Simulation summary

Compound & Space group & System & Method & Remark & Result \\
\hline
w-AlN:Sc with Sc at 16.7% of cation sites, located in every other (0001) cation plane & - & stress-free, Al40Sc8N48 cell & r2SCAN meta-GGA & - & √(C33^D/ρ) 10.02 km/s \\
alpha-quartz silica & #154 & rhenium on the silicon site, charge -1, spin 2, about C2 symmetry, nucleus: O with 2 Si at 1.60 to 1.62 Å, 4.04 Å from the atom with the most spin, mean of 2 alike & HSE06 hybrid DFT & the ground state is unsure & principal component of A(¹⁷O) with the smallest absolute value -0.61 MHz; ¹⁷O principal hyperfine coupling constant (middle by magnitude) -0.65 MHz; ¹⁷O HFC principal value Aii (greatest in magnitude) -1.32 MHz; core spin-polarisation contribution to A_iso(¹⁷O) 0.07 MHz \\
substrate-free HfO2 film 5 cation layers thick, cut parallel to the (-111) plane of the monoclinic P21/c crystal & - & with 1 × (O replaced by 2 F) on each face per 44 Å² cell & r2SCAN+rVV10 & not checked against measurements; the k-mesh can miss a band edge & electron affinity E_vac − EC (bulk EC, avg. of both faces) 2.84 eV \\
Mo(CH3)* → Mo* + CH3* on the Mo(110) surface & - & - & harmonic transition-state theory on RPBE//rev-vdW-DF2 & - & lg(k_fwd/s⁻¹) at 200 °C 11.4; lg(k_fwd/s⁻¹) at 300 °C 11.6; lg(k_fwd/s⁻¹) at 400 °C 11.7; log10 of the reverse rate constant in s⁻¹ at 300 °C, per site at unit coverages 8.9 \\